Calculated properties

compound  space group  functional  remark  result
Sc2Ga3AlN6  C2/m  r2SCAN meta-GGA  doubtful  m$_h$* (harmonic average over directions) 1.035 m0
monoclinic rubidium chlorochromate  P2$_1$/c, No. 14  LAK  -  theoretical width of the largest electronic gap close to E$_F$ 2.970 eV; theoretical electronic gap between occupied and empty levels 2.970 eV